crystal & case & theory & remark & stable charge across the gap of amorphous In3GaZn2O8 [e] \\
\hline
extra Li atom at an interstitial site near the amorphous HfO$_{2}$/amorphous In$_{3}$GaZn$_{2}$O$_{8}$ interface & 0.3 Å into the amorphous In3GaZn2O8 from interface 2, bonded to 4 O + 1 Zn at charge +1 & HISS & one site in one model; shallow levels aren't counted & 1 \\